- CaSi(BO3)2 (space group R-3, No. 148): HSE06 hybrid DFT calculated Eg (direct) 7.96 eV
- KMnZrF7 (space group C2/m, No. 12): r²SCAN+U+rVV10 bulk modulus B 54 GPa
- NiCr2O7 (space group P2_1, No. 4), temperature: 300: Boltzmann equation in PET-OMat, on a structure that the potential relaxed and DFT didn't (remark: without scattering by spins) Tr(κL)/3 at 300 K (BTE, ML interatomic potential) 1.16 W m⁻¹ K⁻¹, lattice thermal conductivity along the most conductive direction at 300 K from the Boltzmann transport equation with a machine-learned potential 1.48 W m⁻¹ K⁻¹, lattice contribution to the thermal conductivity at 300 K, minimized over direction (Boltzmann equation, ML interatomic potential) 0.98 W m⁻¹ K⁻¹, ratio of maximum to minimum directional lattice thermal conductivity at 300 K from the Boltzmann transport equation with a machine learning interatomic potential 1.50, mean lattice contribution to the thermal conductivity at 300 K with all elements monoisotopic (Boltzmann equation, machine-learnt potential) 1.16 W m⁻¹ K⁻¹, lattice thermal conductivity along the a axis at 300 K from the Boltzmann transport equation with a machine learning interatomic potential 1.35 W m⁻¹ K⁻¹
- CaAg2 (space group Imma, No. 74): DFT (PBEsol) magnetization M 0.0 Bohr magnetons per atom